Calculated properties

formula; symmetry; method; remark; energy of mixing from GeSn2N4 and HfSn2N4 in the P21/m structure [meV/atom]
HfGeSn4N8; Pm, no. 6; AM05; doubtful: it includes the strain energy of another functional's geometry; 26.74